Computed values

Compound	System	Functional	Remark	Diffusion energy barrier ΔE<sub>diff</sub> (top of the easiest pathway through the glass, with the lowest-energy site as zero) [eV]
methylated silica glass (SiCOH) with three Si atoms per methyl group (simulation cell Si<sub>30</sub>C<sub>10</sub>O<sub>55</sub>H<sub>30</sub>)	one NO molecule, at one cell's bottleneck, centred 1.45 Å from the nearest atom of the undisturbed glass, closest contact N to H 2.37 Å	r2SCAN on r2SCAN+rVV10 geometries	not checked against measurements; the glass is a bond-switching model; the search can miss sites where the gas takes an electron or reacts; a lower site may be missing	0.63
hydrogenated amorphous silicon carbonitride (SiCN:H) with 21% H (modelled as Si46N32C26H28)	one Kr atom, at one cell's bottleneck, in a ring of 11 Si, 5 C and 6 N atoms, centred 1.73 Å from the nearest atom of the undisturbed glass, closest contact Kr to H 2.34 Å	PBE0-D3(BJ) on r2SCAN+rVV10 geometries	not checked against measurements; the glass is a bond-switching model; counted from a lower form of the glass	1.32